crystal & case & functional & remark & Bader charge of In as an adatom [e] \\
\hline
clean (110) surface of GaSb & reaction In (adatom) + Ga (top layer) → In (top layer) + Ga (adatom) (incorporation of an adatom), 1.58 nm² cell & r²SCAN+rVV10 & includes a rearrangement of the surface & 0.37 \\